Calculated properties

Crystal & Case & Theory & Co–O(carboxyl) bond length [Å] & Length of the shortest Co–OH₂ bond [Å] & Length of the longest cobalt–water bond [Å] \\
\hline
aqueous [Co(C2O4)(H2O)4]⁺ & octahedral, singlet, ligand bound by 2 carboxyl O; ligand, in any protonation state: oxalate & B3LYP-D4/C-PCM with no outer waters & 1.867 & 1.927 & 1.947 \\